Task: estimate the r²SCAN+D3(BJ) result for C4H12Si (space group Pnma, #62) (at 4 gigapascals).
Answer: hole effective mass m_h* harmonically averaged over directions 1.434 m₀

Q: What does r2SCAN meta-GGA give for Ca2BiInS5 (space group Cmc21, #36) (at 6 gigapascals)?
A: The hole effective mass m_h* harmonically averaged over directions is 0.648 m₀.